Simulation summary

Crystal, Case, Theory, Remark, Result
4H-SiC (space group P6₃mc) in which Be replaces 6.25% of the C atoms (3.0×10²¹ cm⁻³), "periodically repeated neutral dopants, k site coordinated by 4 Si, r2SCAN lattice constants of the pristine host, site symmetry 3m, no SOC", HSE06 on r²SCAN geometries, "not checked against measurements; another form is close in energy, and other methods may prefer it; the valence band edge is ill-defined", theoretical mean energy of the lowest majority-spin impurity band in the gap (above the valence band edge) 0.29 eV; theoretical bottom of the lowest majority-spin impurity band in the gap (above the valence band edge) -0.61 eV; theoretical top of the lowest majority-spin impurity band in the gap (above the valence band edge) 0.82 eV; filling of the lowest majority-spin impurity band in the gap 100 %; share on Be of the lowest majority-spin impurity band in the gap 26 %; share on Be's neighbors of the lowest majority-spin impurity band in the gap 36 %
rutile GeO₂ (P42/mnm) with a 2.08% Mo fraction on the Ge sublattice (7.5×10²⁰ cm⁻³), "periodic charge-neutral doping, pristine r2SCAN lattice constants, SOC not included", LAK on r²SCAN geometries, not checked against measurements, theoretical mean energy of the lowest majority-spin impurity band in the gap (above the valence band edge) 0.89 eV; theoretical bottom of the lowest majority-spin impurity band in the gap (above the valence band edge) 0.89 eV; theoretical top of the lowest majority-spin impurity band in the gap (above the valence band edge) 0.90 eV; filling of the lowest majority-spin impurity band in the gap 100 %; share on Mo of the lowest majority-spin impurity band in the gap 80 %; share on Mo's neighbors of the lowest majority-spin impurity band in the gap 7 %